First-principles data

| crystal | symmetry | functional | remark | ΔE_mix vs. I4/mmm WRh2 and I4/mmm VRh2 [meV per atom] |
|---|---|---|---|---|
| V3WRh8 | C2/m | SOGGA11 | doubtful: it includes the strain energy of another functional's geometry | -3.290 |